According to r²SCAN, a Ga atom (bonded to 4 O; 3.43 Å from the defect) at an O vacancy (charge 0; the missing O was bonded to 4 Ga; nearest metals Ga at 1.5 Å, Ga at 1.8 Å, Ga at 2.3 Å, Ga at 2.3 Å and Ga at 3.4 Å) in amorphous form of Ga2O3 (remark: not checked against measurements; a learned potential made the glass; with the core hole its sign may differ) has an initial-state Ga 1s core-level binding energy shift relative to the Ga average in the defect-free film of -0.06 eV and an initial-state ΔBE(Ga 1s) vs. the same atom without the defect of -0.13 eV.
At the HSE06-D3(BJ)//r2SCAN+rVV10 level, a neutral P atom on Si's site in clean Si(001)-2×1 whose outermost atomic layer is As (2.36 nm² surface cell) (remark: r2SCAN+rVV10 missed its lab check; its electronic state is in doubt) shows a ΔE_seg (L9 → L2), <0 favourable of 0.32 eV, a ΔE_seg (L9 → L3, trough site between dimer rows), <0 favourable of 0.30 eV, an E_seg(9→3), site below a dimer row, negative = favourable of -0.33 eV, a segregation energy to the 4th atomic layer from the 9th, between the dimer rows (negative = energetically favored) of 0.19 eV, a ΔE(9→4) under a dimer row, negative when favorable of -0.22 eV and a layer-9-to-layer-6 segregation energy, negative values favour segregation of -0.01 eV.
At the PBEsol level, Zn/Si co-substituted wurtzite Al0.75Sc0.25N with cation-site fractions of 8.33% Zn and 8.33% Si (stress-free, single Al28Sc12Si4Zn4N48 special quasirandom structure, lowest-barrier path found without constraints for polarization reversal in 48 formula units) (remark: not checked against measurements) shows an energy barrier for polarization reversal of 64.7 meV per formula unit.
At the LDA on r2SCAN+rVV10 geometries level, a free-standing (0001) film of 8 cation layers cut from α (corundum, R-3c) Al2O3 (indexed on a 4.8 × 4.8 × 13.0 Å cell, with 1 × (O replaced by NH) on each face per 20 Å² cell) (remark: not checked against measurements; sensitive to the arrangement of H) shows a magnitude of the vacuum potential step across the slab of 0.00 eV.
According to DD-r2SCAN, Cd_{Hf} in m-hafnia (total magnetization (μB): 1 for q = -1, 0 for q = -2) (remark: one charge is never the lowest (negative U); such values missed their lab check) has a FWHM at 0 K of the luminescence from electron capture by a centre of charge -1 of 0.56 eV.
At the ωB97M-V//ωB97X-D3(BJ) level, loss of Cl⁺ from gas-phase WCl5(AsH3)⁺ leaving neutral WCl4(AsH3) (remark: not checked against measurements; far from the other functionals) shows an energy of dissociation at 0 K of 7.17 eV.
According to ωB97M-V//PBE0-D3(BJ) in PySCF, the gas-phase reaction ZrPhCl3 → ZrCl3 + Ph (remark: not checked against measurements) has a bond dissociation enthalpy at 298 K of 331.5 kJ mol⁻¹.
According to ωB97M-V//ωB97X-D3(BJ), the gas-phase dissociation Mg(NH2)(OtBu)⁺ (rearranged) → Mg(OtBu) + NH2⁺ (remark: not checked against measurements) has an energy of dissociation at 0 K of 6.13 eV.